First-principles data

Crystal; System; Method; Remark; Result
cyclo[CH(SiI3)CHCHCHCH] adsorbed on Si-terminated HfSi(210) (axes b < c < a); -; optB88-vdW//rev-vdW-DF2; the same calculation in rev-vdW-DF2 missed its lab check on binding energies; "Gibbs free energy change on adsorption (harmonic) at 200 °C and 10 Pa -1.20 eV; Gibbs free energy change on adsorption (harmonic) at 300 °C and 10 Pa -0.89 eV; Gibbs free energy change on adsorption (harmonic) at 400 °C and 10 Pa -0.59 eV"
CH3CHCHC(CH3)O adsorbed on the Al/Ru-terminated RuAl(110) surface; -; rev-vdW-DF2; this method missed its lab check on binding energies; "Gibbs free energy change on adsorption (harmonic) at 200 °C and 10 Pa -0.97 eV; Gibbs free energy change on adsorption (harmonic) at 300 °C and 10 Pa -0.66 eV; Gibbs free energy change on adsorption (harmonic) at 400 °C and 10 Pa -0.36 eV"
Al(CH3)Cl2 adsorbed on Al/Cu-terminated η2-CuAl(001) (axes b < c < a); -; optB88-vdW//rev-vdW-DF2; the same calculation in rev-vdW-DF2 missed its lab check on binding energies; "Gibbs free energy change on adsorption (harmonic) at 200 °C and 10 Pa -0.79 eV; Gibbs free energy change on adsorption (harmonic) at 300 °C and 10 Pa -0.52 eV; Gibbs free energy change on adsorption (harmonic) at 400 °C and 10 Pa -0.26 eV"
Al(CH3O)(CH3)2 on the Al-terminated (110) surface of D0₂₃ ZrAl3; -; r2SCAN+rVV10//rev-vdW-DF2; "the same calculation in rev-vdW-DF2 missed its lab check on binding energies; some starts fell apart, so it may be short-lived"; "Gibbs free energy change on adsorption (harmonic) at 200 °C and 10 Pa -0.70 eV; Gibbs free energy change on adsorption (harmonic) at 300 °C and 10 Pa -0.40 eV; Gibbs free energy change on adsorption (harmonic) at 400 °C and 10 Pa -0.11 eV"
Pt(CH3)2(CO)2 on the (111) surface of platinum; -; r2SCAN+rVV10//rev-vdW-DF2; the same calculation in rev-vdW-DF2 missed its lab check on binding energies; "Gibbs free energy change on adsorption (harmonic) at 200 °C and 10 Pa -1.80 eV; Gibbs free energy change on adsorption (harmonic) at 300 °C and 10 Pa -1.51 eV; Gibbs free energy change on adsorption (harmonic) at 400 °C and 10 Pa -1.22 eV"
Al(C2H5)2Cl adsorbed on the Al-terminated NiAl(100) surface; -; rev-vdW-DF2; "this method missed its lab check on binding energies; some starts fell apart, so it may be short-lived"; "Gibbs free energy change on adsorption (harmonic) at 200 °C and 10 Pa -0.73 eV; Gibbs free energy change on adsorption (harmonic) at 300 °C and 10 Pa -0.46 eV; Gibbs free energy change on adsorption (harmonic) at 400 °C and 10 Pa -0.19 eV"
SiH3I on the Sc/Si-terminated ScSi(010) surface (c < a < b setting); -; r2SCAN+rVV10//rev-vdW-DF2; "the same calculation in rev-vdW-DF2 missed its lab check on binding energies; a pose with a barely broken bond is lower; some starts fell apart, so it may be short-lived"; "Gibbs free energy change on adsorption (harmonic) at 200 °C and 10 Pa -0.75 eV; Gibbs free energy change on adsorption (harmonic) at 300 °C and 10 Pa -0.50 eV; Gibbs free energy change on adsorption (harmonic) at 400 °C and 10 Pa -0.26 eV"
TiCl4 adsorbed on the Si/Ti-terminated Ti5Si3(0001) surface; -; optB88-vdW//rev-vdW-DF2; "the same calculation in rev-vdW-DF2 missed its lab check on binding energies; the program warned about an electronic state"; "Gibbs free energy change on adsorption (harmonic) at 200 °C and 10 Pa -1.46 eV; Gibbs free energy change on adsorption (harmonic) at 300 °C and 10 Pa -1.20 eV; Gibbs free energy change on adsorption (harmonic) at 400 °C and 10 Pa -0.94 eV"
Si2H6/NiSi(010) (Ni/Si-terminated, axis convention b < a < c); -; optB88-vdW//rev-vdW-DF2; "the same calculation in rev-vdW-DF2 missed its lab check on binding energies; an adsorbate has partly split"; "Gibbs free energy change on adsorption (harmonic) at 200 °C and 10 Pa -0.06 eV; Gibbs free energy change on adsorption (harmonic) at 300 °C and 10 Pa 0.21 eV; Gibbs free energy change on adsorption (harmonic) at 400 °C and 10 Pa 0.48 eV"
PF3 adsorbed on Al-terminated Ni2Al3(10-11); -; rev-vdW-DF2; "this method missed its lab check on binding energies; an adsorbate has partly split; some starts fell apart, so it may be short-lived"; "Gibbs free energy change on adsorption (harmonic) at 200 °C and 10 Pa -0.61 eV; Gibbs free energy change on adsorption (harmonic) at 300 °C and 10 Pa -0.37 eV; Gibbs free energy change on adsorption (harmonic) at 400 °C and 10 Pa -0.13 eV"
CF2CCHC(CF2)OH adsorbed on Al/Cu-terminated θ-CuAl2(101); -; optB88-vdW//rev-vdW-DF2; the same calculation in rev-vdW-DF2 missed its lab check on binding energies; "Gibbs free energy change on adsorption (harmonic) at 200 °C and 10 Pa -0.92 eV; Gibbs free energy change on adsorption (harmonic) at 300 °C and 10 Pa -0.61 eV; Gibbs free energy change on adsorption (harmonic) at 400 °C and 10 Pa -0.30 eV"
NO on the (100) surface of iridium; -; r2SCAN+rVV10//rev-vdW-DF2; the same calculation in rev-vdW-DF2 missed its lab check on binding energies; "Gibbs free energy change on adsorption (harmonic) at 200 °C and 10 Pa -1.42 eV; Gibbs free energy change on adsorption (harmonic) at 300 °C and 10 Pa -1.17 eV; Gibbs free energy change on adsorption (harmonic) at 400 °C and 10 Pa -0.93 eV"
MoH2Cp2 adsorbed on Mo(110); -; r2SCAN+rVV10//rev-vdW-DF2; "the same calculation in rev-vdW-DF2 missed its lab check on binding energies; an adsorbate's ring lies on the surface, and has nearly left its metal; some starts fell apart, so it may be short-lived"; "Gibbs free energy change on adsorption (harmonic) at 200 °C and 10 Pa -3.82 eV; Gibbs free energy change on adsorption (harmonic) at 300 °C and 10 Pa -3.53 eV; Gibbs free energy change on adsorption (harmonic) at 400 °C and 10 Pa -3.26 eV"
Co(CO)3(NO) adsorbed on the Co/Si-terminated CoSi2(110) surface; -; r2SCAN+rVV10//rev-vdW-DF2; "the same calculation in rev-vdW-DF2 missed its lab check on binding energies; a bond is so stretched that an adsorbate may be little more than its pieces; a ligand is bound by another atom than usual"; "Gibbs free energy change on adsorption (harmonic) at 200 °C and 10 Pa -1.33 eV; Gibbs free energy change on adsorption (harmonic) at 300 °C and 10 Pa -1.02 eV; Gibbs free energy change on adsorption (harmonic) at 400 °C and 10 Pa -0.72 eV"
AlH2(iPr-amd) adsorbed on Co(0001); iPr-amd: N,N'-diisopropylacetamidinate; optB88-vdW//rev-vdW-DF2; the same calculation in rev-vdW-DF2 missed its lab check on binding energies; "Gibbs free energy change on adsorption (harmonic) at 300 °C and 10 Pa -0.32 eV; Gibbs free energy change on adsorption (harmonic) at 400 °C and 10 Pa -0.01 eV"
SiH2F2 adsorbed on the Si-terminated Mo5Si3(110) surface; -; RPBE//rev-vdW-DF2; the same calculation in rev-vdW-DF2 missed its lab check on binding energies; "Gibbs free energy change on adsorption (harmonic) at 200 °C and 10 Pa 0.67 eV; Gibbs free energy change on adsorption (harmonic) at 300 °C and 10 Pa 0.92 eV; Gibbs free energy change on adsorption (harmonic) at 400 °C and 10 Pa 1.17 eV"